Computed values

compound & symmetry & case & functional & result \\
\hline
monoclinic HfO$_{2}$ & - & -2.25% biaxial strain in the (001) plane, other dimensions held & PBEsol & energy relative to the unstrained structure 21.86 meV atom⁻¹; avg. in-plane stress (+ = tension) -13.88 GPa \\
Pb$_{3}$SnSe$_{3}$Te & #38 & -3% biaxial strain in the (001) plane, other dimensions held & LDA & energy relative to the unstrained structure 23.42 meV atom⁻¹; avg. in-plane stress (+ = tension) -4.602 GPa \\
HfZrI$_{4}$Cl$_{2}$ & #5 & -2% biaxial strain in the (001) plane & r²SCAN+D3(BJ) & energy relative to the unstrained structure 2.525 meV atom⁻¹; avg. in-plane stress (+ = tension) -0.490 GPa \\
PtPd2NiGe4 & Pm & +4.5% uniaxial strain along [001], other dimensions held & PET-OMat-S (machine-learned potential) & energy relative to the unstrained structure 15.04 meV atom⁻¹; σ (uniaxial, tension positive) 6.399 GPa \\